H–I bond cleavage in adsorbed HI, leaving H* and I*, on HfN(100) with mixed Hf/N termination by rev-vdW-DF2 (remark: this method missed its lab check; probably too high; no saddle, as the path falls straight to the products; a reactant or product has no intact minimum) => energy of the proposed path's top relative to the gas-phase reactant -0.61 eV
Cl loss from SiCl2I2* to give SiClI2* and Cl* on the Si-terminated (210) facet of TiSi (axis convention b < c < a) by optB88-vdW//rev-vdW-DF2 (remark: the same calculation in rev-vdW-DF2 missed its lab check; it probably has a faster way to split; no saddle was found on the path) => energy of the proposed path's top relative to the gas-phase reactant -1.98 eV
the reaction SiH3OC(CH3)(CHC(CH3)(O))* → SiH2OC(CH3)(CHC(CH3)(O))* + H* on Ru(0001) by optB88-vdW//rev-vdW-DF2 (remark: the same calculation in rev-vdW-DF2 missed its lab check; it probably has a faster way to split; no saddle, as the path falls straight to the products; a reactant or product has no intact minimum) => energy of the proposed path's top relative to the gas-phase reactant -3.93 eV
splitting of Zn(C2H5)2* into co-products Zn(C2H5)* and C2H5* on the (0001) face of cobalt by r2SCAN+rVV10//rev-vdW-DF2 (remark: the same calculation in rev-vdW-DF2 missed its lab check; it probably has a faster way to split; no saddle, as the path falls straight to the products; a reactant or product has no intact minimum) => energy of the proposed path's top relative to the gas-phase reactant -1.56 eV
splitting of Al(CH3)2I* into co-products Al(CH3)I* and CH3* on the (110) face of molybdenum by r2SCAN+rVV10//rev-vdW-DF2 (remark: the same calculation in rev-vdW-DF2 missed its lab check; no saddle was found on the path; a reactant or product has no intact minimum; further bonds break past the saddle) => energy of the proposed path's top relative to the gas-phase reactant -0.97 eV
reaction Cu(acac)2* → Cu(acac)* + acac* on Al-terminated θ-CuAl2(001) precovered with 1.6 CH3CH(CH2)CH3 per nm², 1.83 nm² cell, acac: acetylacetonate by rev-vdW-DF2 (remark: this method missed its lab check on clean surfaces' barriers; the surface itself rearranges; counts from the reactant's rearranged layer; no saddle, as the path falls straight to the products; the top lies below the separated reactants or products) => energy of the proposed path's top relative to the gas-phase reactant -4.43 eV
the reaction TaCp(CO)4* → TaCp(CO)3* + CO* on Si-terminated TaSi2(10-12) by r2SCAN+rVV10//rev-vdW-DF2 (remark: the same calculation in rev-vdW-DF2 missed its lab check; no saddle, and the path may rise further) => energy of the proposed path's top relative to the gas-phase reactant -1.29 eV
splitting of Al(CH3)2Br* into co-products Al(CH3)Br* and CH3* on the (110) face of tungsten by r2SCAN+rVV10//rev-vdW-DF2 (remark: the same calculation in rev-vdW-DF2 missed its lab check; no saddle, as the path falls straight to the products; a reactant or product has no intact minimum) => energy of the proposed path's top relative to the gas-phase reactant -2.97 eV
surface decomposition of TiBr4* to TiBr3* + Br* on the Al termination of Al3Ti(110) by rev-vdW-DF2 (remark: this method missed its lab check; no saddle was found on the path) => energy of the proposed path's top relative to the gas-phase reactant -2.02 eV
hydrogen transfer to the surface (SiH2I2* → SiHI2* + H*) on Si-terminated C54-TiSi2(111) with an initial Ti adatom density of 17.6 nm⁻², 1.36 nm² surface supercell by RPBE//rev-vdW-DF2 (remark: no saddle, as the path falls straight to the products; a reactant or product has no intact minimum; further bonds break past the saddle) => energy of the proposed path's top relative to the gas-phase reactant -3.13 eV
decomposition of chemisorbed or physisorbed Si2H6 to surface-bound SiH3SiH2 and H on Ni/Si-terminated NiSi(111) by RPBE//rev-vdW-DF2 (remark: no saddle was found on the path; the top lies below the separated reactants or products) => energy of the proposed path's top relative to the gas-phase reactant 0.28 eV
Al(CH3)3* → Al(CH3)2* + CH3* on the Al/Co-terminated CoAl(110) surface with 14.3 preadsorbed Al atoms/nm², 0.91 nm² surface supercell by rev-vdW-DF2 (remark: this method missed its lab check on clean surfaces' barriers; no saddle, as the path falls straight to the products; DFT didn't follow the whole path; the top lies below the separated reactants or products) => energy of the proposed path's top relative to the gas-phase reactant -1.38 eV
SiH2F2(ads) → SiHF2(ads) + H(ads) on the Ir(111) surface by r2SCAN+rVV10//rev-vdW-DF2 (remark: the same calculation in rev-vdW-DF2 missed its lab check; it probably has a faster way to split; no saddle, as the path falls straight to the products; a reactant or product has no intact minimum) => energy of the proposed path's top relative to the gas-phase reactant -1.66 eV
the reaction I2* → 2 I* on Al/Ni-terminated NiAl(110) by RPBE//rev-vdW-DF2 (remark: no saddle, as the path falls straight to the products; a reactant or product has no intact minimum) => energy of the proposed path's top relative to the gas-phase reactant -1.55 eV
the reaction Ta(N(CH3)2)5* → Ta(N(CH3)2)4* + N(CH3)2* on N-terminated ε-TaN(10-11) by RPBE//rev-vdW-DF2 (remark: no saddle, as the path falls straight to the products) => energy of the proposed path's top relative to the gas-phase reactant 0.76 eV
splitting of molecularly adsorbed I2 into 2 I adatoms on Al/Sc-terminated Al3Sc(111) by r2SCAN+rVV10//rev-vdW-DF2 (remark: the same calculation in rev-vdW-DF2 missed its lab check; no saddle, as the path falls straight to the products; a reactant or product has no intact minimum) => energy of the proposed path's top relative to the gas-phase reactant -1.76 eV
the reaction AlH2(Me-amd)* → AlH(Me-amd)* + H* on Rh(111), Me-amd: N,N'-dimethylacetamidinate by RPBE//rev-vdW-DF2 (remark: the path may not begin at the reactant's pose; no saddle was found on the path) => energy of the proposed path's top relative to the gas-phase reactant -2.62 eV
the reaction Al(C2H5)3* → Al(C2H5)2* + C2H5* on Al-terminated RuAl(100) precovered with 14.9 Al per nm², 1.07 nm² cell by rev-vdW-DF2 (remark: this method missed its lab check on clean surfaces' barriers; the layer is metastable; no saddle, as the path falls straight to the products; the top lies below the separated reactants or products) => energy of the proposed path's top relative to the gas-phase reactant -1.23 eV